Simulation summary

r2SCAN meta-GGA gives strontium manganese trioxide [R-3c] (remark: not the ground state) a net magnetic moment of 0.60 μB/atom.